Computed values

the gas-phase reaction SiH3(OSiH3) → SiH2(OSiH3) + H | a collision-limit estimate on CCSD(T)//PBE0-D3(BJ) (remark: not checked against measurements) | log10 of the upper limit to the high-pressure-limit rate constant (s⁻¹) at 200 °C: -25.7 | log10 of the upper limit to the high-pressure-limit rate constant (s⁻¹) at 300 °C: -18.1 | log10 of the upper limit to the high-pressure-limit rate constant (s⁻¹) at 400 °C: -12.8
gas-phase reaction ZnMeI → ZnI + Me | a collision-limit estimate on r2SCAN-D4//PBE0-D3(BJ) (remark: not checked against measurements) | log10 of the upper limit to the high-pressure-limit rate constant (s⁻¹) at 200 °C: -13.1 | log10 of the upper limit to the high-pressure-limit rate constant (s⁻¹) at 300 °C: -7.7 | log10 of the upper limit to the high-pressure-limit rate constant (s⁻¹) at 400 °C: -3.9
gas-phase reaction AlCl3(CO) → AlCl3 + CO | a collision-limit estimate on ωB97M(2)//PBE0-D3(BJ) (remark: not checked against measurements; at the collision or kT/h limit) | log10 of the upper limit to the high-pressure-limit rate constant (s⁻¹) at 400 °C: 13.1
gas-phase reaction ZnHI → ZnI + H | a collision-limit estimate on PBE0-D3(BJ) (remark: not checked against measurements) | log10 of the upper limit to the high-pressure-limit rate constant (s⁻¹) at 200 °C: -17.1 | log10 of the upper limit to the high-pressure-limit rate constant (s⁻¹) at 300 °C: -11.2 | log10 of the upper limit to the high-pressure-limit rate constant (s⁻¹) at 400 °C: -7.1
gas-phase reaction AuCl(NCMe) → AuCl + MeCN, NCMe: acetonitrile | a collision-limit estimate on PBE0-D3(BJ) (remark: not checked against measurements) | log10 of the upper limit to the high-pressure-limit rate constant (s⁻¹) at 200 °C: -2.4 | log10 of the upper limit to the high-pressure-limit rate constant (s⁻¹) at 300 °C: 1.1 | log10 of the upper limit to the high-pressure-limit rate constant (s⁻¹) at 400 °C: 3.6
gas-phase reaction WO2(NMe2)2 → WO2(NMe2) + NMe2 | a collision-limit estimate on ωB97M(2)//PBE0-D3(BJ) (remark: not checked against measurements) | log10 of the upper limit to the high-pressure-limit rate constant (s⁻¹) at 200 °C: -21.1 | log10 of the upper limit to the high-pressure-limit rate constant (s⁻¹) at 300 °C: -13.9 | log10 of the upper limit to the high-pressure-limit rate constant (s⁻¹) at 400 °C: -8.9
gas-phase reaction CoCl2(CO) → CoCl2 + CO | a collision-limit estimate on CCSD(T)//PBE0-D3(BJ) (remark: not checked against measurements; a ground state's spin is unsure; the program warned about an electronic state) | log10 of the upper limit to the high-pressure-limit rate constant (s⁻¹) at 200 °C: 11.9 | log10 of the upper limit to the high-pressure-limit rate constant (s⁻¹) at 300 °C: 12.6 | log10 of the upper limit to the high-pressure-limit rate constant (s⁻¹) at 400 °C: 13.1
gas-phase reaction MoCl5(NEt2) → MoCl5 + NEt2 | a collision-limit estimate on PBE0-D3(BJ) (remark: not checked against measurements) | log10 of the upper limit to the high-pressure-limit rate constant (s⁻¹) at 200 °C: 6.2 | log10 of the upper limit to the high-pressure-limit rate constant (s⁻¹) at 300 °C: 8.6 | log10 of the upper limit to the high-pressure-limit rate constant (s⁻¹) at 400 °C: 10.2
gas-phase reaction SnF2 → SnF + F | a collision-limit estimate on ωB97M(2)//PBE0-D3(BJ) (remark: not checked against measurements; spin-orbit coupling is treated only roughly) | log10 of the upper limit to the high-pressure-limit rate constant (s⁻¹) at 200 °C: -39.9 | log10 of the upper limit to the high-pressure-limit rate constant (s⁻¹) at 300 °C: -30.1 | log10 of the upper limit to the high-pressure-limit rate constant (s⁻¹) at 400 °C: -23.3
the gas-phase reaction SiF3(OSiH3) → SiF2(OSiH3) + F | a collision-limit estimate on ωB97M(2)//PBE0-D3(BJ) (remark: not checked against measurements) | log10 of the upper limit to the high-pressure-limit rate constant (s⁻¹) at 200 °C: -57.3 | log10 of the upper limit to the high-pressure-limit rate constant (s⁻¹) at 300 °C: -44.3 | log10 of the upper limit to the high-pressure-limit rate constant (s⁻¹) at 400 °C: -35.1
gas-phase reaction Mo(PhEt)(CO)3 → Mo(CO)3 + PhEt, PhEt: ethylbenzene | a collision-limit estimate on r2SCAN-D4//PBE0-D3(BJ) (remark: not checked against measurements) | log10 of the upper limit to the high-pressure-limit rate constant (s⁻¹) at 200 °C: -8.3 | log10 of the upper limit to the high-pressure-limit rate constant (s⁻¹) at 300 °C: -3.4 | log10 of the upper limit to the high-pressure-limit rate constant (s⁻¹) at 400 °C: 0.0
gas-phase reaction TiCpCl3 → TiCl3 + Cp | a collision-limit estimate on CCSD(T)//PBE0-D3(BJ) (remark: not checked against measurements) | log10 of the upper limit to the high-pressure-limit rate constant (s⁻¹) at 200 °C: -15.3 | log10 of the upper limit to the high-pressure-limit rate constant (s⁻¹) at 300 °C: -9.0 | log10 of the upper limit to the high-pressure-limit rate constant (s⁻¹) at 400 °C: -4.6
gas-phase reaction SeHI → SeH + I | a collision-limit estimate on CCSD(T)//PBE0-D3(BJ) (remark: not checked against measurements; spin-orbit coupling is treated only roughly) | log10 of the upper limit to the high-pressure-limit rate constant (s⁻¹) at 200 °C: -3.0 | log10 of the upper limit to the high-pressure-limit rate constant (s⁻¹) at 300 °C: 0.1 | log10 of the upper limit to the high-pressure-limit rate constant (s⁻¹) at 400 °C: 2.3
the gas-phase reaction Sn(C5Me5)2 → Sn(C5Me5) + C5Me5 | a collision-limit estimate on PBE0-D3(BJ) (remark: not checked against measurements) | log10 of the upper limit to the high-pressure-limit rate constant (s⁻¹) at 200 °C: -4.6 | log10 of the upper limit to the high-pressure-limit rate constant (s⁻¹) at 300 °C: -0.1 | log10 of the upper limit to the high-pressure-limit rate constant (s⁻¹) at 400 °C: 3.0
gas-phase reaction LuF3 → LuF2 + F | a collision-limit estimate on CCSD(T)//PBE0-D3(BJ) (remark: not checked against measurements) | log10 of the upper limit to the high-pressure-limit rate constant (s⁻¹) at 200 °C: -51.6 | log10 of the upper limit to the high-pressure-limit rate constant (s⁻¹) at 300 °C: -39.7 | log10 of the upper limit to the high-pressure-limit rate constant (s⁻¹) at 400 °C: -31.3
gas-phase reaction [InFCl2]2 → 2 InFCl2 | a collision-limit estimate on CCSD(T)//PBE0-D3(BJ) (remark: not checked against measurements) | log10 of the upper limit to the high-pressure-limit rate constant (s⁻¹) at 200 °C: -2.4 | log10 of the upper limit to the high-pressure-limit rate constant (s⁻¹) at 300 °C: 1.4 | log10 of the upper limit to the high-pressure-limit rate constant (s⁻¹) at 400 °C: 4.1
the gas-phase reaction In(tBu)Cl2 → InCl2 + tBu | a collision-limit estimate on ωB97M-V//PBE0-D3(BJ) (remark: not checked against measurements) | log10 of the upper limit to the high-pressure-limit rate constant (s⁻¹) at 200 °C: -4.8 | log10 of the upper limit to the high-pressure-limit rate constant (s⁻¹) at 300 °C: -0.6 | log10 of the upper limit to the high-pressure-limit rate constant (s⁻¹) at 400 °C: 2.4
gas-phase reaction SnCl3(StBu) → SnCl3 + StBu | a collision-limit estimate on PBE0-D3(BJ) (remark: not checked against measurements) | log10 of the upper limit to the high-pressure-limit rate constant (s⁻¹) at 200 °C: -10.3 | log10 of the upper limit to the high-pressure-limit rate constant (s⁻¹) at 300 °C: -5.1 | log10 of the upper limit to the high-pressure-limit rate constant (s⁻¹) at 400 °C: -1.4
gas-phase reaction Be(NEtMe)2 → Be(NEtMe) + NEtMe | a collision-limit estimate on CCSD(T)//PBE0-D3(BJ) (remark: not checked against measurements) | log10 of the upper limit to the high-pressure-limit rate constant (s⁻¹) at 200 °C: -27.9 | log10 of the upper limit to the high-pressure-limit rate constant (s⁻¹) at 300 °C: -19.5 | log10 of the upper limit to the high-pressure-limit rate constant (s⁻¹) at 400 °C: -13.6
gas-phase reaction Ru(C6H6)(chd) → Ru(chd) + C6H6, chd: 1,3-cyclohexadiene | a collision-limit estimate on r2SCAN-D4//PBE0-D3(BJ) (remark: not checked against measurements) | log10 of the upper limit to the high-pressure-limit rate constant (s⁻¹) at 200 °C: -15.0 | log10 of the upper limit to the high-pressure-limit rate constant (s⁻¹) at 300 °C: -9.1 | log10 of the upper limit to the high-pressure-limit rate constant (s⁻¹) at 400 °C: -5.0
gas-phase reaction Ti(MeCp)F3 → Ti(MeCp)F2 + F | a collision-limit estimate on PBE0-D3(BJ) (remark: not checked against measurements) | log10 of the upper limit to the high-pressure-limit rate constant (s⁻¹) at 200 °C: -38.1 | log10 of the upper limit to the high-pressure-limit rate constant (s⁻¹) at 300 °C: -28.4 | log10 of the upper limit to the high-pressure-limit rate constant (s⁻¹) at 400 °C: -21.6
gas-phase reaction Ti(NH2)4 → Ti(NH2)3 + NH2 | a collision-limit estimate on PBE0-D3(BJ) (remark: not checked against measurements) | log10 of the upper limit to the high-pressure-limit rate constant (s⁻¹) at 200 °C: -19.5 | log10 of the upper limit to the high-pressure-limit rate constant (s⁻¹) at 300 °C: -13.0 | log10 of the upper limit to the high-pressure-limit rate constant (s⁻¹) at 400 °C: -8.4
gas-phase reaction SbH2(iBu) → SbH2 + iBu | a collision-limit estimate on ωB97M(2)//PBE0-D3(BJ) (remark: not checked against measurements) | log10 of the upper limit to the high-pressure-limit rate constant (s⁻¹) at 200 °C: -7.0 | log10 of the upper limit to the high-pressure-limit rate constant (s⁻¹) at 300 °C: -2.5 | log10 of the upper limit to the high-pressure-limit rate constant (s⁻¹) at 400 °C: 0.7
gas-phase reaction Hf(NiPr2)(OMe)3 → Hf(OMe)3 + NiPr2 | a collision-limit estimate on ωB97M(2)//PBE0-D3(BJ) (remark: not checked against measurements) | log10 of the upper limit to the high-pressure-limit rate constant (s⁻¹) at 200 °C: -20.2 | log10 of the upper limit to the high-pressure-limit rate constant (s⁻¹) at 300 °C: -12.8 | log10 of the upper limit to the high-pressure-limit rate constant (s⁻¹) at 400 °C: -7.6